First-principles data

Compound, Space group, System, Theory, Remark, Result
hexagonal Au3Mo, "P6_3/mmc, #194", in the unit cell of MoIr3, HSE, -, calculated bandgap energy 0.00 eV
cubic AuRb2Br, "Fm-3m, #225", in the unit cell of Cs2AuBr, vdW-DF3-opt2, without LO-TO splitting, ω_max(Γ) 64 1/cm
tetragonal CuNa2RbO2, "I4/mmm, #139", in the unit cell of CsNa2CuO2, r²SCAN, without LO-TO splitting, ω_max(Γ) 609 1/cm
cubic Ti2MgO4, "Fd-3m, #227", uniaxial [001] strain of -1%, HSE, -, calculated bandgap energy 0.00 eV
hexagonal MnCd2Te3, "P6_3mc, #186", -, GGA-PBEsol, not the ground state, volume per atom 32.8 Å^3/atom
TaWMo4, Cmmm, -, TM, -, volume per atom 16.0 Å^3/atom
cubic Na8SeO3, "Pm-3m, #221", -, PET-OMAD-S (machine-learned potential), -, volume per atom 17.0 Å^3/atom
rhombohedral ScLa4, "R-3m, #166", under an applied pressure of 1 GPa, r²SCAN, without LO-TO splitting, ω_max(Γ) 151 1/cm